{"compound": "the gas-phase dissociative electron attachment e⁻ + SiH3(NEtMe) → SiH2(NEtMe)⁻ + H", "method": "CCSD(T)//ωB97X-D3(BJ)", "remark": "not checked against measurements", "thermodynamic threshold (T = 0 K) [eV]": 2.65}
{"compound": "gas-phase ion-pair formation e⁻ + AlMe3(NCMe) → AlMe3⁻ + MeCN⁺ + e⁻", "system": "NCMe: acetonitrile", "method": "CCSD(T)//ωB97X-D3(BJ)", "remark": "not checked against measurements", "thermodynamic threshold (T = 0 K) [eV]": 12.90}